First-principles data

[HSEsol] HfSnPtSe6, neutral hafnium antisite on the tin site (HfSn) in a sheet, supercell size: 36 atoms: calculated widest gap near the Fermi level = 1.552 eV, calculated gap between filled and empty levels = 1.552 eV
[vdW-DF-cx] RbNbAsO5Cl [P4/nmm], tantalum replacing niobium (TaNb), site fraction 1/4: calculated widest gap near the Fermi level = 3.370 eV, calculated gap between filled and empty levels = 3.370 eV
[PBE0] Sn6SiO8 [I-4m2], Na substituting for Sn, 1 in 12 (remark: doubtful): calculated widest gap near the Fermi level = 1.799 eV, net spin moment of the cell = 0.000 μB, largest spin moment on one atom = 0.000 μB
[DD-r²SCANH] GaB4As5 [Cm]: calculated widest gap near the Fermi level = 1.120 eV, calculated gap between filled and empty levels = 1.120 eV